Computed values

monoclinic NbS4W (Cm, #8), -2.4% biaxial strain parallel to (100) by PBE+D3(BJ) → d_max from S to its first coordination shell 2.443 Å, strain component in the direction normal to (100) 0.750 %